tetragonal AuCuIn2S4 (space group I-4, tetragonal); BEEF-vdW; formation energy per atom -0.4 eV per atom
tetragonal ordered Mo0.5W0.5O2 (space group P-421m, tetragonal); PBEsol; volume 11 Å³ per atom
tetragonal GdSeF (space group P4/nmm, tetragonal); SevenNet-l3i5+D3(BJ) (machine-learned potential); lowest q = 0 optical phonon frequency ν_opt (minus sign if imaginary) 71.36 cm^-1
tetragonal CuRh2Pt (space group I4/mmm, tetragonal); r²SCAN; ρ(300 K) 13 μΩ cm